Formula	System	Method	Remark	Apsis of the collision at 1000 eV [Å]	Apsis of the collision at 3000 eV [Å]
two-atom system of uncharged Se and W in free space	lowest electronic state found, head-on collision, by centre-of-mass energy	scalar-relativistic ωB97M-V	not checked against measurements	0.673	0.4986
two-atom system of uncharged Al and Br in free space	lowest electronic state found, head-on collision, by centre-of-mass energy	scalar-relativistic PBE0	not checked against measurements	0.4886	0.3204